Computed values

NbS (P-6m2, #187), Ta_Nb center, 5.56% Ta substitution by r2SCAN meta-GGA → DOS within ~0.4 eV of E_F 0.581 states/eV per atom
BaTiGe (P4/nmm, #129), (001) biaxial strain, ε_∥ = -1.6% by r2SCAN meta-GGA → DOS within ~0.4 eV of E_F 1.054 states/eV per atom
WVS2Se2 (P3m1), N substituting for S (next to 3 W), 1 in 8 by rev-vdW-DF2 → DOS within ~0.4 eV of E_F 0.367 states/eV per atom, electron spin polarization in an energy window around E_F -12.88 %, cell spin magnetic moment 3.015 μ_B, largest atomic spin magnetic moment 0.703 μ_B
ScAl (R-3m, #166), neutral Sc_Al center, (111)-oriented, in-plane biaxial strain of +4.5%, supercell size 32 atoms by DFT (PBE) → DOS within ~0.4 eV of E_F 0.706 states/eV per atom